DFT results

SiO₂ of zeolite framework type ATO at a temperature of 293 K and a pressure of 4 bar, 10% CF₄, bal. N₂, swing to P_low = 0.02 bar by our DFT code (r2SCAN-D4) -> cyclic working capacity 0.595 mmol/g
AlPO₄ (framework type CAN) at T = 339 K and p = 8 bar, 10% CF₄, bal. N₂, swing to P_low = 0.02 bar by our DFT code (r2SCAN-D4) -> cyclic working capacity 0.695 mmol/g
ATS-type BPO4 at 380 K and 8 bar, 5% Cl2 in N2, emptied to 0.02 bar by VASP (PBE-D3) -> cyclic working capacity 0.699 mmol/g